First-principles data

BaB2S4 (Cccm) | r²SCAN | modulus of the boron nuclear quadrupole coupling e²Qq/h: 0.119 MHz | max. NQR freq. (B): 0.060 MHz